Simulation summary

When the gas-phase reaction MoCp2 + Si(OH)(CH3)(OSiH3)2 → MoH(OSi(CH3)(OSiH3)2)Cp2 (second reactant: a molecular model of a silanol beside a methyl; surface modeled: a low-k organosilicate) is calculated with r2SCAN-D4//ωB97X-D3(BJ) (remark: not checked against measurements), the 298 K activation enthalpy for the singlet channel measured from the separated-reactant asymptote is 3.7 kJ mol⁻¹.
We ran PBE0-D3(BJ)//ωB97X-D3(BJ) on the gas-phase ligand exchange RhCl3 + Si(CH3)3(N(CH3)2) → Rh(N(CH3)2)Cl2 + SiCl(CH3)3 (remark: not checked against measurements; a ground state's spin is unsure) and found that its 298 K activation enthalpy for the singlet channel measured from the separated-reactant asymptote is -100.8 kJ mol⁻¹.
We ran PW6B95-D3(BJ)//ωB97X-D3(BJ) on the protonolysis reaction Ga(CH3O)(CH3)2(g) + CH3OH(g) → Ga(CH3O)2(CH3)(g) + CH4(g) (remark: the same calculation in ωB97M-V missed its lab check on activation energies) and found that its 298 K activation enthalpy for the singlet channel measured from the separated-reactant asymptote is 51.0 kJ mol⁻¹.
We ran ωB97M-V//ωB97X-D3(BJ) on the gas-phase abstraction GeH4 + NH2 → GeH3 + NH3 (remark: this method missed its lab check on activation energies) and found that its Δ‡H at 298 K (doublet PES, referenced to separated reactants) is 10.0 kJ mol⁻¹.
We ran PBE0-D3(BJ)//ωB97X-D3(BJ) (ωB97X-V for some structures) on gas-phase ligand exchange between WH2(O)Cl2 and SiH4 to form WH3(O)Cl and SiH3Cl (remark: not checked against measurements) and found that its 298 K activation enthalpy for the singlet channel measured from the separated-reactant asymptote is 63.1 kJ mol⁻¹.
We ran CCSD(T)//ωB97X-D3(BJ) on the vapor-phase conversion of RhCl3 to Rh(CH3N(CH3)NH)Cl2 by protonolysis with (CH3)2NNH2 (byproduct HCl) (remark: the same calculation in ωB97M-V missed its lab check on activation energies; the saddle lies below the separated products; a ground state's spin is unsure; its basis overbinds saddles with such heavy atoms, so the barrier is probably too low) and found that its 298 K activation enthalpy for the singlet channel measured from the separated-reactant asymptote is -162.4 kJ mol⁻¹.
When the gas-phase ligand exchange Ti(N(CH3)2)4 + Al(CH3)2Cl → Ti(N(CH3)2)3Cl + Al(N(CH3)2)(CH3)2 is calculated with PBE0-D3(BJ)//ωB97X-D3(BJ) (remark: not checked against measurements; the saddle lies below the separated products; a lower saddle may exist), the 298 K activation enthalpy for the singlet channel measured from the separated-reactant asymptote is -75.5 kJ mol⁻¹.
We ran CCSD(T)//ωB97X-D3(BJ) on the protonolysis reaction ZrCl2I2(g) + HI(g) → ZrClI3(g) + HCl(g) (remark: the same calculation in ωB97M-V missed its lab check on activation energies; its basis overbinds saddles with such heavy atoms, so the barrier is probably too low) and found that its 298 K activation enthalpy for the singlet channel measured from the separated-reactant asymptote is 31.5 kJ mol⁻¹.
When the gas-phase ligand exchange WH(O)F3 + AlH3 → WH2(O)F2 + AlH2F is calculated with ωB97M-V//ωB97X-D3(BJ) (ωB97X-V for some structures) (remark: not checked against measurements; the saddle lies below the separated products), the 298 K activation enthalpy for the singlet channel measured from the separated-reactant asymptote is -86.9 kJ mol⁻¹.
When the gas-phase ligand exchange MoO2(acac)2 + SiH2I2 → MoO2(acac)I + SiH2IOC(CH3)(CHC(CH3)(O)) (acac: acetylacetonate) is calculated with r2SCAN-D4//ωB97X-D3(BJ) (remark: not checked against measurements; a far lower saddle may exist), the 298 K activation enthalpy for the singlet channel measured from the separated-reactant asymptote is 29.8 kJ mol⁻¹.
When the vapor-phase conversion of Ti(CH3)Cl3 to Ti(CH3CH(CH3)O)Cl3 by protonolysis with CH3CH(CH3)OH (byproduct CH4) is calculated with PW6B95-D3(BJ)//ωB97X-D3(BJ) (remark: the same calculation in ωB97M-V missed its lab check on activation energies), the 298 K activation enthalpy for the singlet channel measured from the separated-reactant asymptote is 28.5 kJ mol⁻¹.
We ran PW6B95-D3(BJ)//ωB97X-D3(BJ) on Mo(N(CH3)2)4 + CH3 → Mo(CH3NCH2)(N(CH3)2)3 + CH4 in the gas phase (remark: the same calculation in ωB97M-V missed its lab check on activation energies) and found that its Δ‡H at 298 K (doublet PES, referenced to separated reactants) is -10.3 kJ mol⁻¹.
When the abstraction reaction Co(TMEDA)Cl2 + CH3 -> Co(CH3N(CH2)CH2CH2N(CH3)CH3)Cl2 + CH4 (gas phase) (tmeda: tetramethylethylenediamine) is calculated with PBE0-D3(BJ)//ωB97X-D3(BJ) (remark: the same calculation in ωB97M-V missed its lab check on activation energies; spin-contaminated), the enthalpy barrier at 298 K with respect to the free reactants on the triplet potential energy surface is 32.2 kJ mol⁻¹.
When the vapor-phase conversion of Nb(CH3)3Cl2 to Nb(N(CH3)2)(CH3)2Cl2 by ligand exchange with SiH3N(CH3)2 (byproduct SiH3CH3) is calculated with PW6B95-D3(BJ)//ωB97X-D3(BJ) (remark: not checked against measurements), the 298 K activation enthalpy for the singlet channel measured from the separated-reactant asymptote is 64.4 kJ mol⁻¹.
We ran PW6B95-D3(BJ)//ωB97X-D3(BJ) on the protonolysis reaction MoO2I2(g) + H2O2(g) → MoO2(OOH)I(g) + HI(g) (remark: the same calculation in ωB97M-V missed its lab check on activation energies) and found that its 298 K activation enthalpy for the singlet channel measured from the separated-reactant asymptote is 45.2 kJ mol⁻¹.
We ran ωB97M-V//ωB97X-D3(BJ) on the gas-phase protolysis RuCp2 + HBr → RuCpBr + CpH (remark: this method missed its lab check on activation energies; the saddle lies below the separated products) and found that its 298 K activation enthalpy for the singlet channel measured from the separated-reactant asymptote is 135.0 kJ mol⁻¹.